Calculated properties

## Mg2AuCd (110) surface (Fm-3m, #225), 9.4-Å-thick slab
GGA-PBEsol results
average nearest-neighbour interatomic distance: 2.822 Å
geometric slab thickness excluding atomic radii: 7.904 Å
minimum nearest-neighbour distance: 2.716 Å

## Al4GaP3As2 (Cm, #8)
DFT-LDA results
remark: doubtful
average electron effective mass: 0.33 m_0